Within G₀W₀@r²SCAN (with r²SCAN's spin-orbit coupling added), tin diselenide in R3̄m, no. 166 is found to have a computed E_g^dir (G0W0+SOC) of 1.64 eV and a computed minimum direct gap minus fundamental gap from G0W0 with spin-orbit coupling of 0.37 eV.
In the lab, CdSe (P63mc) shows a size of the birefringence of 0.019 (single crystal, positive uniaxial) and a refractive index of 2.5 (infrared transparency range). wurtzite cadmium selenide in P6₃mc, no. 186 was studied in HSEsol, of the electrons alone, at long wavelengths, where its optical anisotropy Δn equals 0.021 and its refractive index equals 2.476.
Y₂Re₃In in R3̄m, no. 166 was studied in revTPSS, where its atomic volume equals 19.2 Å^3/atom.
Within r²SCAN, CuIn₇Se₁₀ in P1, no. 1 is found to have a bulk modulus B of 22 GPa.
HfIr₃H in Pm3̄m, no. 221 was studied in SCAN, where its computed bandgap energy equals 0.00 eV.
Within r²SCAN, NaNi₄O₅ in P1̄, no. 2 is found to have a volumetric mass density of 6.07 g/cc, an energy above the lowest-energy combination of other phases of 31 meV/atom, an E_coh per atom of 4.62 eV atom⁻¹ and an electronic density of states at the Fermi level N(E_F) of 0.05 per eV per atom.
CoTi₄N₃ in P6₃/mmc, no. 194 (wavelength: 555, thickness: 200) was studied in r²SCAN, where its lowest plasma energy ħω_p over all polarisations equals 1.88 eV, its second-highest principal plasma energy divided by the highest equals 0.97, its spectral reflectance at 555 nm equals 53 %, its −ε′/ε″ (555 nm) equals 0.21, its CIELAB L* equals 78 and its color coordinate a* equals 2.
Within r²SCAN+rVV10, the (11-20) surface of GaSi2Se in P3m1 is found to have a surface energy γ of 1.27 J/m².